Calculated properties

At the PBEsol (partly with r²SCAN force constants) + T-matrix and Boltzmann transport level, substitutional Bi on the C site (BiC) in 3C-SiC [F-43m] (q = +1, defect density 1×10²⁰ cm⁻³, without phonon-carrier scattering) (remark: the same calculation in r2SCAN missed its lab check on dopants that give free carriers; the defect's scattering is probably a little low) shows a κ_lat at room temperature with the defect modeled as a pure force-constant perturbation of 277 W/(m·K).